Al2O3 (amorphous, 7.2 surface OH per nm²), O atom (bonded to W) of intact adsorbed WOCl4, adsorbed at an areal density of 0.90/nm² by HSE06 ΔSCF on r2SCAN+rVV10 geometries (remark: its lab check passed, but had no case like this; one small patch, and a learned potential made the glass; the surface is metastable, as it has a lower form; a bond of the surface opens; less sure, as electrons probably drifted into a level that the hole pulls down) => O 1s core-level binding energy (CLBE, from the surface's pre-adsorption vacuum level, aligned to one measured peak) 536.73 eV, ΔBE(O 1s) vs. the substrate peak 0.74 eV